Computed values

## α-cristobalite SiO2(101) with 4.9 single silanols per nm², band of the Hf-O stretch of OH bonded to Hf (mixed with the bend of OH bonded to Hf; the 3rd highest in wavenumber of 3 such; 2 modes per cell) at the reacting site before the step Hf-O-H* + TiCl4 → Hf-O-TiCl3* + HCl (earlier: HfCl4 binds at O-H and loses Cl as HCl, then H2O replaces the grafted group's Cl with OH, releasing HCl (three times)), 1.6 nm² cell
rev-vdW-DF2 results
average length of the stretching bonds: 2.028 Å

## Si(110) slab with H atoms on the remaining surface sites, band of the Si-H stretch of SiH bonded to three Si (one mode per cell) beside the reacting site before the step SiH2Cl2(g) → SiHCl2* + H* (at two bonded surface atoms (bare Ge and bare Ge)), A_cell = 1.3 nm²
DFT (PBEsol) results
average length of the stretching bonds: 1.510 Å

## bare Mo(110), band of the Al-O stretch of O bonded to Al, C and two Mo (mixed with the skeletal bend at O bonded to Al, C and two Mo; skeletal bend at Mo bonded to Al, 10 Mo and O; the higher in wavenumber of 2 such; one mode per cell) at the reacting site after the step AlMe2(OiPr) → AlMe(OiPr)* + Me*, 1.1 nm² cell
DFT (PBEsol) results
remark: the product may have lower forms
average length of the stretching bonds: 1.897 Å

## β-Si₃N₄(0001) with 6.0 NH₂/nm² and 6.0 NH/nm², band of the antisymmetric N-H stretch of weakly hydrogen-bonded NH2 bonded to Si (one mode per cell) at the reacting site after the step N-H* + Hf(NMe2)4 → N-Hf(NMe2)3* + HNMe2, A_cell = 1.5 nm²
DFT (PBEsol) results
remark: the product may have lower forms
average length of the stretching bonds: 1.022 Å

## clean 2×1-reconstructed Ge(001) surface, band of the Si-C stretch of CH3 bonded to Si (mixed with the wag of SiH2 bonded to C and Ge; one mode per cell) at the reacting site after the step SiH3CH3(g) → SiH2CH3* + H* (at the two atoms of one dimer (bare Ge and bare Ge)), A_cell = 2.6 nm²
rev-vdW-DF2 results
remark: the product may have lower forms
average length of the stretching bonds: 1.884 Å

## hydroxylated m-HfO₂(-111) (2.3 terminal OH and 2.3 μ-OH per nm²), band of the C-H stretch of CH3 bonded to Al and Hf (the lower in wavenumber of 2 such; one mode per cell) at the reacting site after the step O-H* + AlMe3 → O-AlMe2* + CH4, A_cell = 1.3 nm²
r²SCAN+rVV10 results
remark: the product may have lower forms
average length of the stretching bonds: 1.105 Å
Cartesian interatomic force constant along the bond: 27.6 eV/Å²